formula, case, functional, remark, "E_t − E_v (+2/+1), a-La2O3 [eV]", "E_t − E_v (+1/0), a-La2O3 [eV]"
O vacancy with added N near the amorphous La2O3/amorphous SiO2 interface, 1.8 Å into the amorphous La2O3 from interface 1, HISS, one site in one model; a metastable level in HSE06; includes a wider rearrangement of the stack; the same calculation in HSE06 missed its lab check, 2.81, 3.49